Calculated properties

Crystal & Case & Method & Remark & Result \\
\hline
amorphous In-Zn-O with In:Zn = 1:3 & In atom (neighbours O at 2.11, 2.15, 2.16, 2.16 and 2.26 Å; nearest metal Zn at 3.06 Å; 4.22 Å from the defect) at interstitial H (charge 0; as H on metal; nearest metals Zn at 1.8 Å, Zn at 1.8 Å, Zn at 2.4 Å, Zn at 3.0 Å and Zn at 3.1 Å) & DFT (r2SCAN) & a learned potential made the glass; the structure isn't a minimum in HSE06; this method's Ga and In couplings were 30 to 70% too small in two measured radicals; the isotropic part lacks core polarization; this form is never the stable one in HSE06 & isotropic part of the ¹¹⁵In hyperfine tensor -52.1 MHz; smallest-magnitude eigenvalue of the In-115 hyperfine matrix -49.2 MHz; intermediate-magnitude principal value of the ¹¹⁵In hyperfine tensor -53.2 MHz; ¹¹⁵In hyperfine coupling tensor principal component (largest in magnitude) -53.8 MHz \\
reaction of AlH(CH3)2 with SiH2Cl2 to form AlH(SiHCl2)(CH3) and CH4 in the gas phase & - & ωB97M-V//ωB97X-D3(BJ) & not checked against measurements & singlet TS enthalpy relative to isolated reactants (T = 298 K) 131.1 kJ mol⁻¹ \\